{"formula": "Si(111) surface with each topmost Si atom bonded to one F atom", "case": "etch step (*Si)2SiF2 + Br2(g) → (*Si)SiBrF2 + *SiBr (Br2 breaking the Si-Si back bond; once the site has reacted with 1 F2), 1.15 nm² surface cell", "xc": "RPBE//r2SCAN+rVV10", "remark": "r2SCAN+rVV10 missed its lab check on barriers; a lower path may exist; an adsorbed atom starts beneath the surface; other bonds change too", "energy barrier for the reverse reaction [eV]": 1.29}
{"formula": "α-cristobalite SiO2(101) with 4.9 single silanols per nm²", "case": "etch step (*O)TiF3 + H2O(g) → *OH + TiF3(OH)(g) (H2O breaking the last Ti-O back bond; once the site has reacted with 2 HF; Ti in place of the reacting Si atom; the site also has a dative bond to *OH), 1.63 nm² cell", "xc": "HSE06-D3(BJ)//r2SCAN+rVV10", "remark": "r2SCAN+rVV10 missed its lab check on barriers; a higher saddle may lie on the way; the saddle covers only a later part of the step; the saddle covers only part of the step", "backward barrier from a reaction intermediate [eV]": 0.86}